Sr2La4Sn3O2 (I4/mmm), neutral hydrogen interstitial, vs. pure elements, 33 atoms/cell by PET-OMAD-S+D3(BJ) (machine-learned potential) => defect formation energy -0.30 eV
K3Ta2FeO9 (P-3m1), neutral tantalum vacancy defect, vs. pure elements, 30 atoms/cell by r²SCAN+rVV10 => defect formation energy 16.45 eV
PbC2N2S2 (C2/c), neutral nitrogen vacancy defect, vs. pure elements, 28 atoms/cell by hybrid DFT (HSE06) => defect formation energy 2.70 eV
Ba3Mg2Zn (P4/mmm), neutral barium antisite on the magnesium site, vs. pure elements, 24 atoms/cell by DFT (r2SCAN) => defect formation energy 0.46 eV
Cs3As2Cl9 (P-3m1), neutral cesium vacancy defect (site 1 of 2), vs. pure elements, 28 atoms/cell by PET-OMat-S (machine-learned potential) => defect formation energy 4.34 eV
Mn2Fe3Ni3 (P4mm), neutral manganese vacancy defect (next to 4 Fe and 8 Ni), vs. pure elements, 32 atoms/cell by DFT (PBEsol) (remark: doubtful) => defect formation energy 2.18 eV
Li4Ca3Si2N6 (C2/m), neutral silicon antisite on the lithium site, vs. pure elements, 30 atoms/cell by GAM (remark: doubtful: it includes the strain energy of another functional's geometry) => defect formation energy 3.95 eV
Fe3Co4Si (I4/mmm), neutral Si vacancy, 32-atom cell, from the pure elements by DFT (PBEsol) (remark: doubtful) => defect formation energy 3.07 eV
MgTi2Pd4Zn (R-3m), neutral titanium vacancy defect, vs. pure elements, 32 atoms/cell by DFT (PBEsol) => defect formation energy 2.01 eV
MgPt3O8 (R-3m), neutral platinum antisite on the magnesium site, vs. pure elements, 48 atoms/cell by r²SCAN+D3(BJ)-ATM => defect formation energy 3.37 eV
Ti3GeN (Cmcm), neutral nitrogen interstitial, vs. pure elements, 30 atoms/cell by MACE-MPA-0 (machine-learned potential) => defect formation energy -0.61 eV
TaNb2N3 (P-3m1), neutral nitrogen vacancy defect (site 1 of 4), vs. pure elements, 48 atoms/cell by PET-OMAD-S (machine-learned potential) => defect formation energy 2.29 eV
HfZrC2 (P-3m1), neutral zirconium vacancy defect (site 1 of 2), vs. pure elements, 36 atoms/cell by PET-OMat-S (machine-learned potential) => defect formation energy 8.90 eV
MnPd9Ni2 (P4/mmm), neutral Mn-on-Ni antisite, 48-atom cell, from the pure elements by DFT (PBEsol) => defect formation energy -0.81 eV
HfTa5W6 (C2/m), neutral Ta-on-W antisite (14-fold site), 24-atom cell, from the pure elements by DFT (r2SCAN) => defect formation energy 0.19 eV
La8IrPt5 (I-4), neutral La vacancy (next to 3 Pt), 28-atom cell, from the pure elements by DFT (PBEsol) => defect formation energy 2.09 eV